DFT results

formula & case & theory & remark & shear-type domain boundary energy (Frenkel-Kontorova) [eV/nm] & tensile DW energy (FK model) [eV/nm] & tensile domain wall thickness in the FK model [nm] \\
\hline
AP-stacked bilayer SnSe$_{2}$ along the sliding path from AbC AcB to AbC BaC & under -2% biaxial strain, stacking listed bottom to top, anions in uppercase & DFT (LDA) & not checked against measurements & 0.886 & 1.484 & 5.04 \\
parallel-oriented WSe$_{2}$ bilayer during a lateral shift of its top layer from AbA BcB to AbA CaC stacking & registry given bottom first, anions in caps & rev-vdW-DF2 & not checked against measurements; sensitive to the choice of valence shells & 0.951 & 1.486 & 6.37 \\
a parallel bilayer of MoS2 sliding from AbA BcB to AbA CaC stacking & at -4% biaxial strain, sites lettered from the bottom, anions in capitals & r2SCAN+rVV10 & not checked against measurements & 0.977 & 1.575 & 7.81 \\
parallel-oriented WS$_{2}$ bilayer during a lateral shift of its top layer from AbA BcB to AbA CaC stacking & P = 8 GPa along the layer normal, ABC notation starting at the bottom, uppercase for anion sites & r2SCAN+rVV10 & not checked against measurements & 1.882 & 3.018 & 3.65 \\
a bilayer of α-In2Se3 (fourfold side up) on α-In2Se3 (fourfold side down) sliding from AbBcA BaCcB to AbBcA CbAaC stacking & at -1% biaxial strain, sites lettered from the bottom, anions in capitals & rev-vdW-DF2 & not checked against measurements; a layer's own planes slip at some shifts, so it may keep its form only by symmetry; sensitive to the choice of valence shells & 0.668 & 1.232 & 6.09 \\
an antiparallel bilayer of SnS2 sliding from AbC AcB to AbC BaC stacking & under a vertical pressure of 2 GPa, sites lettered from the bottom, anions in capitals & rev-vdW-DF2 & not checked against measurements; sensitive to the choice of valence shells & 1.071 & 1.734 & 3.88 \\
R-type H-MoTe$_{2}$ homobilayer undergoing interlayer translation from AbA BcB to AbA CaC registry & P = 1 GPa along the layer normal, ABC notation starting at the bottom, uppercase for anion sites & DFT (LDA) & not checked against measurements & 1.250 & 1.988 & 4.07 \\